CuMgAs [P6_3mc, no. 186], (10-10) slab, 17.7 Å thick by DFT (LDA) (remark: doubtful: it includes the strain energy of another functional's geometry) → surface energy γ 1.29 J m-2
CdHg2Zn2Te5 [C2], (100) surface, 20.0 Å film by r²SCAN+D4 → surface energy γ 0.52 J m-2
SnHf2 [I4/mmm, no. 139], (001) slab, 4.8 Å thick by DFT-PBEsol → surface energy γ 2.53 J m-2
Mo8WTa2 [C2/m, no. 12], (001) slab, 13.6 Å thick by DFT (r2SCAN) → surface energy γ 3.54 J m-2
In2Ag6Au3 [C2/m, no. 12], (100) slab, 8.7 Å thick by HSE12s (remark: doubtful: it includes the strain energy of another functional's geometry) → surface energy γ 0.88 J m-2
TaTiO4 [P2/c, no. 13], (010) slab, 11.3 Å thick by DFT-PBEsol → surface energy γ 1.40 J m-2
Bi2AgO3F [P2_1/m, no. 11], (010) slab, 8.9 Å thick by hybrid DFT (HSE06) → surface energy γ 0.34 J m-2
Ni5FeMn4 [P4/mmm, no. 123], (110) slab, 7.7 Å thick by DFT-PBEsol → surface energy γ 2.15 J m-2
Y4N2STe2 [C2/m, no. 12], (110) slab, 11.1 Å thick by DFT (r2SCAN) → surface energy γ 0.78 J m-2
Pd4RhY5 [P4/mmm, no. 123], (101) slab, 6.8 Å thick by vdW-DF3-opt2 (remark: doubtful: it includes the strain energy of another functional's geometry) → surface energy γ 1.56 J m-2
YMn2Ge2 [I4/mmm], (100) surface, 7.8 Å film by BEEF-vdW (remark: doubtful: it includes the strain energy of another functional's geometry) → surface energy γ 1.70 J m-2
Zn4Pd5Ta [P4/mmm, no. 123], (110) slab, 8.0 Å thick by DFT-PBEsol → surface energy γ 1.85 J m-2
Fe3Si [P6_3/mmc, no. 194], (0001) slab, 6.1 Å thick by HSEsol (remark: doubtful: it includes the strain energy of another functional's geometry) → surface energy γ 1.86 J m-2
MoGe2 [P6222], (0001) surface, 13.5 Å film by LAK (remark: doubtful: it includes the strain energy of another functional's geometry) → surface energy γ 1.25 J m-2
CuAuSeS3 [P2_1/m, no. 11], (001) slab, 7.6 Å thick by DFT-PBEsol → surface energy γ 0.30 J m-2
Bi2CuY [P4/nmm, no. 129], (100) slab, 4.5 Å thick by DFT-PBEsol → surface energy γ 0.63 J m-2
Y5SnSe4 [I4/m], (100) surface, 18.3 Å film by HISS (remark: doubtful: it includes the strain energy of another functional's geometry) → surface energy γ 0.76 J m-2
VOF [P4_12_12, no. 92], (001) slab, 9.1 Å thick by DFT-PBEsol → surface energy γ 1.28 J m-2
VZnAgO4 [I-4, no. 82], (100) slab, 12.6 Å thick by HISS (remark: doubtful: it includes the strain energy of another functional's geometry) → surface energy γ 0.47 J m-2
ScNaK2F6 [I4/m, no. 87], (100) slab, 11.9 Å thick by r²SCAN+D3(BJ) → surface energy γ 0.81 J m-2
MoW4Nb [Cmm2, no. 35], (010) slab, 13.4 Å thick by DFT (r2SCAN) → surface energy γ 3.24 J m-2
PtTa [P4/mmm, no. 123], (101) slab, 4.6 Å thick by DFT-PBEsol → surface energy γ 2.35 J m-2
CaLa3Pt2 [Pmc21], (110) surface, 4.3 Å film by hybrid DFT (HSE06) (remark: doubtful: it includes the strain energy of another functional's geometry) → surface energy γ 0.66 J m-2
MnSr2O3F [P4/nmm, no. 129], (100) slab, 3.8 Å thick by optB88-vdW (remark: not the ground state; doubtful: it includes the strain energy of another functional's geometry) → surface energy γ 0.98 J m-2
IrCaO4 [P2_1/c, no. 14], (010) slab, 5.1 Å thick by DFT (r2SCAN) → surface energy γ 0.92 J m-2
Ir2CoNi [I-4m2], (100) surface, 7.2 Å film by MACE-MPA-0 (machine-learned potential) → surface energy γ 2.51 J m-2
Al12Si [Im-3, no. 204], (001) slab, 7.6 Å thick by hybrid DFT (HSE06) (remark: doubtful: it includes the strain energy of another functional's geometry) → surface energy γ 0.88 J m-2
Ni3Sc2Y [P4/mmm, no. 123], (110) slab, 4.5 Å thick by optPBE-vdW (remark: doubtful: it includes the strain energy of another functional's geometry) → surface energy γ 1.21 J m-2
BaSrSeTe [R3m], (11-20) surface, 7.0 Å film by WC (remark: doubtful: it includes the strain energy of another functional's geometry) → surface energy γ 0.66 J m-2
RuMnCaSi2 [I-4m2, no. 119], (100) slab, 6.0 Å thick by PET-OMat-S (machine-learned potential) → surface energy γ 1.69 J m-2
HgSnS [P21/m], (010) surface, 6.0 Å film by PBEsol+D3(BJ) (remark: doubtful: it includes the strain energy of another functional's geometry) → surface energy γ 0.63 J m-2
TiV2 [P63/mmc], (10-10) surface, 8.7 Å film by hybrid DFT (HSE06) (remark: doubtful: it includes the strain energy of another functional's geometry) → surface energy γ 1.98 J m-2